zinc-blende GaAs in F-43m, Cd on Ga's site, charge -1, atom: As with 3 Ga at 2.41 Å and 1 Cd at 2.58 Å, 2.6 Å from the defect | r2SCAN | net Bader charge on As in the ground state: -0.68 e | Bader charge difference Δq of As (defective minus pristine crystal): -0.01 e